{"compound": "Ba2YAg5S6", "space_group": "C2/m", "method": "r2SCAN meta-GGA", "B/G": 2.48, "longitudinal wave velocity [km s⁻¹]": 4.00, "transverse sound velocity [km s⁻¹]": 2.05, "Debye velocity [km s⁻¹]": 2.29, "T_Debye [K]": 239, "lower limit of lattice thermal conductivity [W/(m·K)]": 0.55}